{"compound": "Ag3GeF7", "space_group": "Cm", "method": "PBEsol, with HSE06's band energies", "percentage of n-type resistivity due to acoustic-phonon scattering, rounded to the nearest 5% [%]": 10, "τm (electrons) [fs]": 5, "electron mobility μe along the most favorable axis, from full electron–phonon matrix elements [cm²/(V s)]": 17, "thermopower magnitude at an electron density of 10¹⁸ cm⁻³ from the same model [uV/K]": 410, "HSE06 electron DOS effective mass [mₑ]": 0.58, "relative contribution of acoustic modes to the resistivity of holes, to the nearest 5% [%]": 10}
{"compound": "FeAs2", "space_group": "Pnnm", "method": "DFT (r2SCAN)", "highest zone-centre vibrational wavenumber excluding the longitudinal-optical (LO) shift [cm⁻¹]": 338, "IR intensity ratio I_max/ΣI [%]": 45, "integrated molar absorption coefficient of the strongest IR line [km/mol per formula unit]": 1127, "total integrated infrared absorption intensity per unit volume [km/mol per Å³]": 55.61, "frequency of the most intense IR-active mode [cm⁻¹]": 240}
{"compound": "rubidium manganese zirconium fluoride (RbMnZrF7)", "space_group": "Cmcm", "method": "PBEsol+U, of the electrons alone, at long wavelengths", "refractive index n": 1.545, "refractive index anisotropy (Δn)": 0.015}
{"compound": "K2HgCdSb2", "space_group": "P-6m2", "method": "r²SCAN+rVV10", "compression modulus [GPa]": 26}